## clean Ru(0001), reaction [C4H7O]* + HfCp2Me2 → Me* + [C4H7O]Hf(C5H5)2Me* (HfCp2Me2 = bis(cyclopentadienyl)dimethylhafnium) at a full inhibitor layer of butanal (bound by butanal → C4H7O* + ½ H2; 3.8 per nm²), lateral cell area 1.57 nm², under 10 Pa of gas
transition-state theory on optB88-vdW//r²SCAN+rVV10 results
remark: not checked against measurements; the product can fall back, so it assumes a further step that takes 1 s; with estimated vibrations
log10 of the site-normalised net rate (s⁻¹) at 150 °C, parallel reactions not considered: -2.5
log10 of the site-normalised net rate (s⁻¹) at 250 °C, parallel reactions not considered: -4.3
log10 of the site-normalised net rate (s⁻¹) at 350 °C, parallel reactions not considered: -5.9

## a-SiO₂ slab with 4.1 surface OH per nm², reaction O-H* + HfCl4 → O-HfCl3* + HCl at a full inhibitor layer of (dimethylamino)dimethyl(octyl)silane (bound by SiMe2(nOct)(NMe2) + H* → SiC10H23* + C2H7N; 2.8 per nm²), lateral cell area 1.45 nm², under 10 Pa of gas
transition-state theory on HSE06-D3(BJ)//r²SCAN+rVV10 results
remark: not checked against measurements; one patch of a glass that a learned potential made; the slab has a lower form; with estimated vibrations
log10 of the site-normalised net rate (s⁻¹) at 150 °C, parallel reactions not considered: -19.5
log10 of the site-normalised net rate (s⁻¹) at 250 °C, parallel reactions not considered: -16.0
log10 of the site-normalised net rate (s⁻¹) at 350 °C, parallel reactions not considered: -13.6

## a-HfO₂ slab with 6.7 surface OH per nm², reaction O-H* + MoCp2H2 → O-MoH(C5H5)2* + H2 (MoCp2H2 = bis(cyclopentadienyl)dihydridomolybdenum), 1.19 nm² of surface per supercell
r²SCAN+rVV10 results
remark: not checked against measurements; one patch of a glass that a learned potential made
final-state energy with products adsorbed, relative to reactants at infinite separation: -0.09 eV
ΔE_rxn (separated reactants → separated products): -0.04 eV
overall reaction energy, separated reactants to separated products (annealed surface): -0.22 eV
by-product desorption energy: 0.05 eV

## pristine (100) surface of TiN, Mo(CO)6 adsorbed on a full inhibitor layer of methanethiol (bound by MeSH → CH3S* + ½ H2; 6.2 per nm²), less one molecule per cell,, 1.78 nm² of surface per supercell
r²SCAN+rVV10 results
nearest-neighbour distance from the molecule's C to inhibitor H: 2.78 Å
z(Mo, precursor) − z(top heavy atom, undisturbed layer): 3.8 Å
net Bader charge of the adsorbed molecule: -0.02 e

## hydroxylated rutile SnO₂(110), with 4.7 terminal OH and 4.7 bridging OH per nm², tetrakis(dimethylamido)hafnium adsorbed, lateral cell area 1.29 nm², under 10 Pa of gas
transition-state theory on optB88-vdW//r²SCAN+rVV10 results
remark: not checked against measurements; a lower, reacted state exists; an electron probably moves on adsorption; sensitive to the slab's thickness
common logarithm of the fraction of sites occupied by the intact molecule at equilibrium at 250 °C, disregarding reactions: -1.7

## non-crystalline RuO₂ skin on Ru(0001) carrying 3.8 OH groups per nm² (native oxide of ruthenium, modelled), reaction O-H* + Ru(tmm)(CO)3 → O-Ru(CO)3(tmm·H)* (Ru(tmm)(CO)3 = tricarbonyl(trimethylenemethane)ruthenium) at a full inhibitor layer of acetylacetone (enol) (bound by Hacac + OH* → C5H7O2* + H2O; 2.5 per nm²), lateral cell area 1.57 nm², under 10 Pa of gas
transition-state theory on rev-vdW-DF2//r²SCAN+rVV10 results
remark: not checked against measurements; its electronic state is in doubt; one patch of a glass that a learned potential made; with estimated vibrations
decadic logarithm of the rate coefficient in s⁻¹ for reaction out of the adsorbed state at 250 °C: -8.0

## pristine amorphous Al₂O₃, reaction Ru(tmm)(CO)3 → Ru(tmm)(CO)2* + CO (Ru(tmm)(CO)3 = tricarbonyl(trimethylenemethane)ruthenium) at a full inhibitor layer of aniline (bound by aniline → C6H6N* + H*; 2.7 per nm²), 1.11 nm² of surface per supercell
r²SCAN+rVV10 results
remark: not checked against measurements; an unconfirmed saddle; one patch of a glass that a learned potential made
apparent activation energy relative to the separated reactants: 1.72 eV
surface reaction barrier starting from the adsorbed state: 2.70 eV
ΔE‡ shift of the TS level by the inhibitor (inhibited − uninhibited, best site on each): 1.70 eV

## clean Co(0001), reaction [C2H3O2]* + CoCp2 → C5H5* + [C2H3O2]Co(C5H5)* (CoCp2 = bis(cyclopentadienyl)cobalt) at a full inhibitor layer of acetic acid (bound by AcOH → C2H3O2* + ½ H2; 6.8 per nm²), less one molecule per cell,, lateral cell area 1.47 nm², under 10 Pa of gas
transition-state theory on rev-vdW-DF2//r²SCAN+rVV10 results
remark: not checked against measurements; an unconfirmed saddle; its electronic state is in doubt; with estimated vibrations
decadic logarithm of the rate coefficient in s⁻¹ for reaction out of the adsorbed state at 250 °C: -5.3